DFT results

formula; space group; case; theory; remark; result
amorphous InGaZnO4; -; "O atom (of a hydroxyl; neighbours Ga at 1.92 Å (which has 5 O), Ga at 2.06 Å (5 O); H at 0.979 Å; 0.98 Å from the defect) at interstitial H (charge -1; as a hydroxyl; nearest metals Ga at 2.4 Å, Ga at 2.6 Å, Zn at 2.9 Å, In at 2.9 Å and Zn at 3.0 Å)"; LAK ΔSCF on r2SCAN geometries; "a learned potential made the glass; it may ionize in a larger cell; metals trap two of the electrons, and in HSE06 such forms are almost never as stable as charge +1; includes a lasting rearrangement of the glass; without the cell's charged background, about 0.2 eV higher per unit of positive charge"; core-level O 1s binding-energy shift (relative to its element's mean in the defect-free film) 1.98 eV
gas-phase reaction Al(CH3CH(CH3)O)(CH3)2 + Si(NH2)4 → Al(CH3)2(NH2) + Si(NH2)3(OCH(CH3)2); -; "second reactant: a molecular model of an amino group; surface modeled: silicon nitride"; ωB97X-D3(BJ); -; "transition-state entropy at 298 K and 1 bar (relative to the separated reactants, singlet path, step 2 of 2) -209.9 J/(mol K); zero-point contribution to the transition-state enthalpy (relative to the separated reactants, singlet path, step 2 of 2) 6.4 kJ/mol"
hydroxyl-covered MgO(111) with a starting bridging OH coverage of 13.1 nm⁻², after HF adsorption to 2.2 nm⁻²; -; reaction HF(g) → HF(surface, split or whole), 0.92 nm² surface cell; RPBE//r2SCAN+rVV10; "not checked against measurements; a rebuilt layer, which a real surface needn't reach"; "mean reaction energy (from zero up to this coverage) -1.29 eV; mean reaction energy (from 1.1 per nm² up to this coverage) -1.25 eV"
gaseous SiCl3I; -; name: trichloroiodosilane; CCSD(T)//ωB97X-D3(BJ); -; "vertical ionization energy 10.19 eV; adiabatic ionization energy 9.79 eV"
step in which adsorbed CHCHCHCHCC and adsorbed O react to give adsorbed CHCCHCHCC and adsorbed OH on Mo(110); -; -; harmonic transition-state theory on rev-vdW-DF2; "this method missed its lab check on barriers; a lower path, on which other bonds change too, may exist"; "log10 of the forward rate constant in s⁻¹ (200 °C, per site at unit coverages) -3.8; log10 of the forward rate constant in s⁻¹ (300 °C, per site at unit coverages) -0.8; log10 of the forward rate constant in s⁻¹ (400 °C, per site at unit coverages) 1.3; log10 of the backward rate constant in s⁻¹ (300 °C, per site at unit coverages) 1.1"
HNO3 adsorbed on the clean Cu(111) surface; -; coverage 1.14 × 10¹⁴ cm⁻², molecular state; r2SCAN+rVV10; "this method missed its lab check; at best metastable, as a reacted form is lower in r2SCAN+rVV10"; adsorption energy (negative if bound) -0.70 eV
amorphous In-Zn oxide (In:Zn = 1:1); -; "In atom (bonded to 6 O; 2.68 Å from the defect) at interstitial H (charge +1; as a hydroxyl; nearest metals Zn at 2.2 Å, Zn at 2.4 Å, Zn at 2.5 Å, In at 2.6 Å and In at 2.7 Å)"; r²SCAN; "such values missed their lab check, which had only other elements; a learned potential made the glass; includes a lasting rearrangement of the glass; the sign means little, as η is near 1"; "quadrupole coupling C_Q of ¹¹⁵In -130 MHz; field-gradient asymmetry η 0.95"
clean RuAl(110) surface; -; "surface Ru atom (bonded to 6 Al and 4 Ru, and to C of the adsorbate; 0.1 Å above the adsorbate-free surface's top heavy atom) beside intact adsorbed Mo(CO)6, at a coverage of 1.00/nm²"; PBEsol ΔSCF on r2SCAN+rVV10 geometries; "its lab check passed, but had no case like this; at best metastable, as a reacted form is lower"; core-level Ru 3d5/2 binding-energy shift (relative to the substrate's own line) 0.49 eV
AlN (wurtzite), Y content 25% of all cation sites, Y in alternate (0001) layers only; -; variable-cell relaxation to zero stress, Al36Y12N48 supercell; HSE; -; longitudinal sound speed along c at open circuit 8.73 km/s
the gas-phase dissociative electron attachment e⁻ + Nb(O)Me → NbO + CH3⁻; -; -; CCSD(T)//ωB97X-D3(BJ); "not checked against measurements; some of this molecule's thresholds have a large triples correction"; thermochemical threshold energy at 0 K 2.49 eV
dissociative electron capture by gaseous RuF3(NH2) to give RuF2(NH2)⁻ and atomic fluorine; -; -; PBE0-D3(BJ)//ωB97X-D3(BJ); "not checked against measurements; a ground state's spin is unsure"; thermochemical threshold energy at 0 K 1.65 eV
antipolar orthorhombic (Pbca) ZrO2 with uncompensated vacancies on 6.25% of the O sites; -; stress-free, Zr32O60 cell; HSE06 on r2SCAN+rVV10 geometries; not checked against measurements; energy relative to the polar Pca21 phase -13.3 meV per formula unit
phosphosilicate glass with one P to eight Si (modelled as Si32P4O74); -; reaction P-O + H2O → P-OH + H-O of one molecule with one P-O bond, at one 1.56 Å bond picked for a low transition state, with the attacked P bonded to 4 O, and the leaving O to 1 P and 1 Si at an angle of 153° to the bond; rev-vdW-DF2 on r2SCAN+rVV10 geometries; "barely checked against measurements; the glass is a bond-switching model; other bonds change too; probably about 0.2 eV too low, to judge by coupled cluster on molecules; the highest of 2 saddles; the H passes by way of another atom; a higher saddle may lie on the way"; "transition-state energy (relative to the free gas and the empty glass) 0.82 eV; activation barrier (from the molecule's lowest state beside the bond) 1.20 eV"
GaN(10-10) with adsorbed NH2 (one per top Ga) and H (one per top N); -; reaction NH2* + aniline → NHPh* + NH3 (surface group's replacement), 0.99 nm² surface cell; HSE06-D3(BJ)//r2SCAN+rVV10; not checked against measurements; "activation barrier (from the adsorbed state) 1.52 eV; transition-state energy (relative to the separated reactants) 0.74 eV; reverse barrier (from the adsorbed products) 1.50 eV; overall barrier (largest rise from any state to a later one, desorption included) 1.52 eV"
monoclinic zirconia; P21/c; N_O–H_i complex, charge -1, spin 1/2, on the O site with 3 Zr at a mean 2.09 Å, about C1 symmetry, nucleus: Zr with 7 O at 2.05 to 2.30 Å, 5.77 Å from the atom with the most spin; r2SCAN on HSE06 geometries; "hardly checked against measurements for such a metal; this charge is never the stable one; the orbital term is left out, and may be large; the isotropic part lacks core polarization; in a test radical the isotropic part was over 25% off the all-electron value"; axial ⁹¹Zr hyperfine coupling b (A∥ = a + 2b) 0.50 MHz
one Li atom on free-standing monolayer GaSe with one Se vacancy in the upper face; -; -; RPBE on r2SCAN+rVV10 geometries; the same calculation in r2SCAN+rVV10 missed its lab check; "energy relative to the free atom (at the transition state for passing through) -0.75 eV; energy relative to an adatom on the pristine sheet (at the transition state for passing through) 0.14 eV"